Simulation summary

Compound  Symmetry  System  Method  Remark  Result
bare β-Ga2O3(010)  -  B atom (in B2H5; bonded to 3 H and B, and to O of the surface) of reacted B2H6 (split into B2H5 (on O) and H (on Ga)), coverage 0.73 per nm²  r²SCAN on r²SCAN+rVV10 geometries  the surface is metastable, as it has a lower form; other products may be lower  Bader charge of B (ground state) 2.02 e; Bader charge of B (with the core hole, counting its charge) 0.63 e; adsorbate's gain of Bader electrons with the core hole (which overstates the charge transfer) 0.48
c-boron nitride  -  carbon at the boron position adjacent to carbon at the boron position (CB–CB), q = 0  r2SCAN  -  Bader charge of B (one atom 3.8 Å from the defect's centre) 2.20 e
MoN  Pnma  B trapped at a vacancy of N, B next to 6 Mo  r2SCAN  -  Bader charge of B -0.89 e; Bader volume of B 8.7 Å³